Calculated properties

With HSE06 on r2SCAN+rVV10 geometries, we obtain for HfO₂, tetragonal, S.G. P42/nmc, cation sites 12.5% Sc and 6.25% W (relaxed lattice parameters and positions (zero stress), one Hf₂₆Sc₄W₂O₆₄ SQS, no configurational averaging) (remark: not checked against measurements; the tetragonal cell is distorted, and is tetragonal only on average) a HOMO energy relative to the polar Pca2_1 phase, anion-aligned of -0.11 eV and a ΔE_CBM vs polar Pca21 phase (anion alignment) of 0.65 eV.

With HSE06 on r2SCAN+rVV10 geometries, we obtain for tetragonal (P42/nmc) HfO2 with Y on 6.25% of the cation sites and P on 6.25% of the cation sites (stress-free, one quasi-random Hf28Y2P2O64 cell) (remark: not checked against measurements; the tetragonal cell is distorted, and is tetragonal only on average) a HOMO energy relative to the polar Pca2_1 phase, anion-aligned of -0.17 eV and a ΔE_CBM vs polar Pca21 phase (anion alignment) of 0.13 eV.

Calculations on tetragonal (P42/nmc) ZrO₂ with N on 1.56% and Cl on 1.56% of the anion sites (relaxed lattice, Zr₃₂O₆₂NCl simulation cell) with HSE06 on r2SCAN+rVV10 geometries (remark: not checked against measurements) yield a HOMO energy relative to the polar Pca2_1 phase, anion-aligned of -0.05 eV and a ΔE_CBM vs polar Pca21 phase (anion alignment) of 0.16 eV.